compound; system; method; calculated band gap [eV]
Y₃Rh₂Sn; (101) film, ca. 10 Å thick, in the ordered crystal's own setting, outermost Rh sites occupied by Pt; HSE06 hybrid DFT; 0.0